Calculated properties

- Sn₃Pt₁₂Pd (P4/mmm): r2SCAN Re(ε) at 633 nm -1.8, imaginary part of the dielectric function at 633 nm 27
- PtMgLa (P2₁/m): r2SCAN average Bader volume per La atom 23.3 Å3, average Bader volume per Mg atom 7.7 Å3, average Bader volume per Pt atom 39.2 Å3
- half-Heusler LuNiSb (F-43m): r2SCAN Lu 5d electron count per atom (filled states) 2.4, normalized first moment of the occupied Lu 5d projected density of states about the VBM -3.08 eV, Lu 4f electron count per atom (filled states) 14, normalized first moment of the occupied Lu 4f projected density of states about the VBM -4.91 eV, Ni 3d electron count per atom (filled states) 8.9, normalized first moment of the occupied Ni 3d projected density of states about the VBM -2.06 eV
- Hf5Zr2Co2Pd (P4/mbm): r2SCAN Re(ε) at 633 nm 3.9, imaginary part of the dielectric function at 633 nm 22
- Ni5Zn4Ga (P4/mmm): r2SCAN Ni 3d electron count per atom (filled states) 9.0, Ni 3d-band center vs. EF (occupied states) -1.92 eV, Zn 3d electron count per atom (filled states) 10, Zn 3d-band center vs. EF (occupied states) -7.48 eV, Ga 4s electron count per atom (filled states) 1.1, Ga 4s-band center vs. EF (occupied states) -7.92 eV
- GaMnSc (P6₃/mmc): r2SCAN calculated bandgap energy 0.00 eV
- TbTiGe (I4/mmm): r2SCAN electric field gradient Vzz at Ti 0.13 ×10²¹ V/m², EFG asymmetry parameter η at the Ti site 0.44, magnitude of e²qQ/h at the Ti site 0.753 MHz, highest nuclear quadrupole resonance frequency of titanium 0.158 MHz, electric field gradient Vzz at Ge 0.38 ×10²¹ V/m², EFG asymmetry parameter η at the Ge site 0.00
- SrY2S4 (Fd-3m): r²SCAN+rVV10 V/N 28.2 A^3/atom
- ZrBi₃K₃S₈ (R3̄m): r²SCAN+rVV10 shifted to the HSE06 gap calculated absorption onset energy minus bandgap 0.30 eV, direct absorption edge (α = 10 μm⁻¹) 2.87 eV, direct absorption coefficient at 589 nm 0.00 per μm, photovoltaic efficiency limit of a 0.5 μm film from direct optical transitions 5.8 %
- TiPN₃ (C2/c): r2SCAN heat of formation -1.02 eV/atom
- AgCa₂F₆ (P1̄): r2SCAN effective mass of electrons 8.40 m_0
- NiPd6Al2 (Fmmm): r2SCAN compression modulus 171 GPa
- Co₃CaSi₄O₁₂ (P1): r²SCAN+U shifted to the HSE06 gap direct absorption edge (α = 1 μm⁻¹) 4.33 eV, calculated absorption onset energy minus bandgap 0.30 eV, direct absorption edge (α = 10 μm⁻¹) 6.44 eV, direct absorption coefficient at 589 nm 0.00 per μm, photovoltaic efficiency limit of a 0.5 μm film from direct optical transitions 0.0 %
- Sn₂AgPdLa (I4̄m2): r2SCAN closest Ag–Sn contact distance 2.70 Å, closest Pd–Sn contact distance 2.70 Å, closest La–Sn contact distance 3.55 Å
- Li3SrTcN3 (R-3): HSE06 calculated Eg (direct) 1.67 eV, calculated band-gap energy (incl. SOC) 1.61 eV
- Eu₆TeO₁₂ (R3̄): r2SCAN average Bader volume per Eu atom 15.3 Å3, average Bader volume per Te atom 8.8 Å3, average Bader volume per O atom 14.4 Å3
- GaMg₂LaN (Cmcm): r2SCAN mean net atomic charge of La from Bader analysis 1.67 e, mean net atomic charge of Mg from Bader analysis 1.53 e, mean net atomic charge of Ga from Bader analysis -2.63 e, mean net atomic charge of N from Bader analysis -2.11 e
- ScZr4TiSi4 (P4/m): r2SCAN (remark: metallic, and in good metals electrons carry most of the heat) electronic contribution to the thermal conductivity at 300 K (Wiedemann–Franz law) 8.7 W/m·K, B/G 1.40, longitudinal elastic wave velocity (vl) 7.05 km/s, transverse speed of sound 4.26 km/s, average sound speed v_avg 4.71 km/s, Debye temperature 533 K, lower limit of lattice thermal conductivity 1.2 W/m·K
- In₅ScSr₄ (P4/mmm): r2SCAN mean net atomic charge of Sr from Bader analysis 1.27 e, mean net atomic charge of Sc from Bader analysis 1.37 e, mean net atomic charge of In from Bader analysis -1.29 e
- Lu(ClO4)3·3H2O (P-1): r²SCAN+rVV10 shifted to the HSE06 gap static index of refraction (electronic only) 1.60, high-frequency dielectric constant ε∞ 2.56, n(589 nm) 1.61, birefringence Δn at long wavelengths 0.014, double refraction for 589 nm light 0.014, Abbe value 75
- Sc2Ir5ZnB2 (P4/mbm): r2SCAN reflectance at 450 nm 49 %, reflectance at 550 nm 50 %, reflectance at 633 nm 51 %, reflectance at 650 nm 51 %
- Bi₂PtS (R3̄m): HSE06 calculated band-gap energy (incl. SOC) 0.00 eV
- ZnPbBr₄ (I4₁/amd): r²SCAN+rVV10 electron effective mass for density of states calculations 3.0 m_0, effective density of states at the conduction band edge at 300 K 1.3e+20 cm^-3, energy difference between the first and second conduction bands 0.00 eV, effective mass (holes) 1.1 m_0, density of states effective mass of holes 3.4 m_0, effective valence band density of states (300 K) 1.6e+20 cm^-3
- GaPd₂Ca (R3̄m): r2SCAN heat of formation -0.73 eV/atom